Calculated properties

A15 V3Sb, (310) surface | DFT-r2SCAN | γ_surf 2.28 J/m²
Ca2MoN3 (C2/c, monoclinic) | DFT-r2SCAN | magnetic moment per atom 0.00 μB per atom
Tl2ZnTe2 (C2/c) | r²SCAN+rVV10 | volumetric mass density 7.52 g/cm3 | atomization energy per atom 2.65 eV per atom
CdSiAsP (I212121, orthorhombic) | DFT-r2SCAN | volumetric mass density 4.54 g/cm3 | ΔE vs. competing phases 6 meV atom⁻¹
Ti3CuO (Cmcm, orthorhombic) | DFT-r2SCAN | elongation of the equilibrium morphology 1.07 | flatness of the Wulff construction 1.05 | percentage of total facet area from the dominant form in the equilibrium morphology 33 % | mean surface energy of the equilibrium morphology 2.052 J/m² | ΔE_f (5 nm particle) -1.037 eV per atom | ECS sphericity 0.95
Ti2Sn3O10 (P-421m, tetragonal) | r²SCAN+rVV10 | atomic volume 11.3 Å3/atom
Lu2CH2 (P-3m1, trigonal) | DFT-r2SCAN | modulus of rigidity (G) 85 GPa | Young's modulus of elasticity 202 GPa
LiC5H3O4N2·H2O (P1, triclinic) | DFT-HSE06 | calculated E_g (direct) 4.38 eV | volumetric mass density 1.54 g/cm3 | ΔE vs. competing phases 82 meV atom⁻¹
CuSbS3 (P21/c, monoclinic) | DFT-HSE06 | atomic volume 23.8 Å3/atom
HfRh2Au (P4/mmm, tetragonal) | DFT-r2SCAN | volumetric mass density 15.29 g/cm3 | ΔE vs. competing phases -28 meV atom⁻¹ | atomization energy per atom 5.92 eV per atom | N(E_F) 0.67 per eV per atom
CaNd2Te4 (I-42d, tetragonal), (211) surface | r²SCAN+rVV10 (remark: perhaps lowered by a distortion) | γ_surf 0.63 J/m²
YNi5Si3 (Pnma, orthorhombic), (100) surface | DFT-r2SCAN | DFT-r2SCAN adsorption energy of atomic nitrogen -1.48 eV
La3N2Cl3 (Cmcm, orthorhombic) | DFT-HSE06 | calculated E_g (direct) 3.02 eV | calculated E_g^SOC 2.98 eV
LiPd2Al (Fm-3m, cubic) | DFT-r2SCAN | formation energy per atom -0.81 eV per atom
Cu2BeSiSe4 (I-4) | DFT-r2SCAN | atomic volume 19.6 Å3/atom
CdMnI4 (C2/m) | DFT-HSE06 | calculated E_g (direct) 3.26 eV
TiNbTc2 (Fm-3m, cubic), (211) surface | DFT-r2SCAN | work function 3.89 eV
post-perovskite sodium magnesium fluoride | DFT-HSE06 | calculated E_g (direct) 9.36 eV
MnHfBr6 (P-31c, trigonal) | r²SCAN+rVV10 | volumetric mass density 5.01 g/cm3 | ΔE vs. competing phases -14 meV atom⁻¹ | atomization energy per atom 3.83 eV per atom
AgGa2PSe2 (I-4m2, tetragonal) | an optimally tuned hybrid with spin-orbit coupling | calculated energy gap 1.59 eV
ZrCu4Ag (F-43m) | DFT-PBEsol | magnetic moment per atom 0.00 μB per atom
Y6CoTe2 (Amm2, orthorhombic) | DFT-r2SCAN | maximum local magnetic moment 1.31 μB | saturation magnetic polarisation J_s 0.00 T | spin polarization ratio at the Fermi energy (absolute value) 0.00 % | energy change from FM to the most stable non-FM ordering -16 meV per magnetic atom
HfTi4Te10 (C2/m, monoclinic) | r²SCAN+rVV10 | K_0 30 GPa
Mg3HgTe4 (P-43m, cubic), point defect Li_Mg | the study of a defect (r²SCAN+rVV10, against HSE06's band edges, with one trapped carrier's self-interaction removed) | ΔH_f of the defect at E_F = E_VBM + E_g/2 in its most favorable growth limit 0.42 eV